Calculated properties

## In8Ga3Bi2 [C2/m]
r²SCAN results
optical absorption per unit volume of a small spherical particle in water between 400 and 700 nm: 6.1 μm²/μm³
optical absorption per unit volume of a small spherical particle in water between 700 and 1350 nm: 1.6 μm²/μm³